{"compound": "WNb2HfO8", "space_group": "Pmmm", "method": "DFT-PBE", "remark": "doubtful: it includes the strain energy of another functional's geometry", "HfNb3O8–HfW3O8 mixing energy (Pmmm endmembers as reference) [meV atom⁻¹]": 6.457}
{"compound": "VTiO4(100) surface", "space_group": "P-421m", "system": "6.9 Å slab", "method": "PBE+U", "WF [eV]": 6.4}
{"compound": "L10 NiCu", "space_group": "P4/mmm", "system": "Pt substituting for Ni, 25% Pt", "method": "DFT (LDA)", "unit-cell parameter a [Å]": 2.496, "unit-cell edge length c [Å]": 3.574, "⟨d_NN⟩ (dopant site, 12-fold coordination) [Å]": 2.506, "per-atom volume change ΔV/V_0 [%]": 7.106}
{"compound": "Cu2AgTaSe4", "space_group": "P-42m", "system": "Mo substituting for Ta, 1 in 4", "method": "DFT-PBEsol", "net spin magnetisation per cell [μB]": 1, "largest atomic spin magnetic moment [μB]": 0.625}
{"compound": "TiZrNbHfO8", "space_group": "Pm", "method": "MACE-MPA-0 (machine-learned potential)", "modulus of rigidity (Hill average) [GPa]": 45.96, "E_Hill [GPa]": 124.0, "highest zone-center phonon frequency of the computed cell [cm-1]": 637.9, "Hf2ZrTiO8–Nb2ZrTiO8 mixing energy (Pm endmembers as reference) [meV atom⁻¹]": -21.94, "Voigt-Reuss-Hill Poisson ratio ν_VRH": 0.349, "polycrystalline P-wave velocity [km s⁻¹]": 5.491}
{"compound": "GeBi2Se4", "space_group": "R3m", "system": "Li_{Ge} defect, substituted fraction x = 1/4", "method": "r²SCAN+rVV10", "unit-cell parameter a [Å]": 4.073, "unit-cell edge length c [Å]": 39.77, "⟨d_NN⟩ (dopant site, 3-fold coordination) [Å]": 2.585, "per-atom volume change ΔV/V_0 [%]": -0.319}
{"compound": "Pd2SrGe2", "space_group": "I4/mmm", "method": "DFT-r2SCAN", "near-Fermi-level density of states (DOS, window half-width ≈ 0.2 eV) [states/eV per atom]": 0.522}
{"compound": "Sn5Si", "space_group": "P-3m1", "system": "Si_{Sn}[0] defect (site 2 of 5), supercell of 36 atoms, under tin-rich conditions", "method": "PET-OMat-S (machine-learned potential)", "defect formation energy [eV]": -0.2}
{"compound": "NbS2", "system": "V_{Nb}[0] defect in a sheet, 36 atoms/cell", "method": "PW91", "remark": "doubtful", "near-Fermi-level density of states (DOS, window half-width ≈ 0.4 eV) [states/eV per atom]": 0.670}
{"compound": "AlTi(11-20) surface", "space_group": "P-6m2", "system": "8.5 Å slab", "method": "DFT-PBE", "WF [eV]": 3.3}
{"compound": "CoPdO2 delafossite", "method": "DFT-PBEsol", "remark": "doubtful", "near-Fermi-level density of states (DOS, window half-width ≈ 0.2 eV) [states/eV per atom]": 0.154}
{"compound": "ZnCd3Se2Te2", "space_group": "P3m1", "system": "Ga_{Zn} defect, substituted fraction x = 1/4", "method": "DFT-r2SCAN", "unit-cell parameter a [Å]": 4.431, "unit-cell edge length c [Å]": 14.44, "⟨d_NN⟩ (dopant site, 4-fold coordination) [Å]": 2.679, "per-atom volume change ΔV/V_0 [%]": 1.011}
{"compound": "w-BN", "space_group": "P63mc", "system": "(11-20) surface, 7.7 Å film", "method": "DFT-PBE", "average nearest-neighbour interatomic distance [Å]": 1.500, "slab thickness d between the centres of the outermost atoms [Å]": 6.300, "minimum distance between any two atoms [Å]": 1.418}
{"compound": "InNaSe2", "space_group": "R-3m", "system": "Ti_{In} defect, doped with 25% titanium", "method": "DFT-r2SCAN", "largest atomic spin magnetic moment [μB]": 0.775}
{"compound": "CdO", "space_group": "F-43m", "method": "DFT-PBEsol", "unit-cell parameter a [Å]": 5.048}
{"compound": "CsO3Cl(100) surface", "space_group": "Pmn21", "system": "6.6 Å slab", "method": "DFT-PBE", "ionization energy [eV]": 6.3}
{"compound": "MoTe2", "system": "V_{Te}[0] defect (site 2 of 2) in a sheet, 36 atoms/cell", "method": "RPBE", "WF [eV]": 4.5}
{"compound": "galena (PbS)", "space_group": "Fm-3m", "system": "(001) surface, 15.0 Å film", "method": "WC", "E_vac − E_CBM [eV]": 3.6, "experimental value": "PbS (Fm-3m): electron affinity 4.6 eV (300 K)"}
{"compound": "CGeSi4", "space_group": "Imm2", "method": "PET-OMAD-S (machine-learned potential)", "volume per atom [Å³ per atom]": 17}
{"compound": "GaAlN2", "space_group": "P3m1", "method": "DFT-PBEsol", "calculated band gap [eV]": 2.7}
{"compound": "AuNaTe(11-20) surface", "space_group": "P63/mmc", "system": "9.4 Å slab", "method": "MS2", "ionization energy [eV]": 5.4}
{"compound": "stishovite (SiO2)", "space_group": "P42/mnm", "system": "P_{O} defect, -3.6% (001) epitaxial strain, dopant fraction 1/16", "method": "PBE+rVV10L", "net spin magnetisation per cell [μB]": 1, "largest atomic spin magnetic moment [μB]": 0.389}
{"compound": "Ge5SiN8", "space_group": "I-4", "system": "V_{N}[0] defect (next to 3 Ge), 28 atoms/cell", "method": "TPSS", "calculated widest band gap in the vicinity of the Fermi level [eV]": 0.599, "calculated E_gap (HOMO-LUMO) [eV]": 0.054}
{"compound": "tetragonal TiPbO3", "system": "Al_{Pb} defect, doped with 10% aluminum", "method": "DFT-PBE", "unit-cell parameter a [Å]": 3.846, "unit-cell edge length c [Å]": 4.780, "⟨d_NN⟩ (dopant site, 4-fold coordination) [Å]": 1.806, "per-atom volume change ΔV/V_0 [%]": 0.402}
{"compound": "Zr2HfY", "space_group": "Pmm2", "method": "DFT-PBE", "unit-cell parameter a [Å]": 3.308, "b [Å]": 5.207, "unit-cell edge length c [Å]": 5.797, "ρ [g/cm^3]": 7.481, "average nearest-neighbour interatomic distance [Å]": 3.190, "Zr–neighbour distance averaged over the 12 closest atoms [Å]": 3.283}
{"compound": "Co4WNb", "space_group": "F-43m", "system": "W_{Co}[0] defect, 24 atoms/cell", "method": "DFT-PBEsol", "remark": "doubtful", "net spin magnetisation per cell [μB]": 0.026, "electron spin polarization in an energy window around E_F [%]": -3.64}
{"compound": "InScO3", "space_group": "R3c", "method": "MACE-MPA-0+D3(BJ) (machine-learned potential)", "volume per atom [Å³ per atom]": 12}
{"compound": "Ag3Ti(111) surface", "space_group": "Pm-3m", "system": "4.7 Å slab", "method": "DFT-PBEsol", "surface energy σ [J m-2]": 1.1}
{"compound": "W2CuLi2O8", "space_group": "P-1", "system": "N_{O} defect (next to 1 Li and 1 W), doped with 12.5% nitrogen", "method": "PBE0", "calculated widest band gap in the vicinity of the Fermi level [eV]": 2.264, "calculated E_gap (HOMO-LUMO) [eV]": 2.064}
{"compound": "PtSc2(001) surface", "space_group": "Pnma", "system": "16.5 Å slab", "method": "revPBE", "remark": "doubtful: it includes the strain energy of another functional's geometry", "surface energy σ [J m-2]": 1.2}
{"compound": "Ge2SnSiO8", "space_group": "P-1", "method": "MACE-MPA-0 (machine-learned potential)", "modulus of rigidity (Hill average) [GPa]": 128.8, "E_Hill [GPa]": 321.5, "highest zone-center phonon frequency of the computed cell [cm-1]": 800.7, "GeSiO4–GeSnO4 mixing energy (P21/c endmembers as reference) [meV atom⁻¹]": 38.41}
{"compound": "orthorhombic KCNS(010) surface", "system": "9.9 Å slab", "method": "DFT-PBEsol", "E_vac − E_CBM [eV]": 1.8}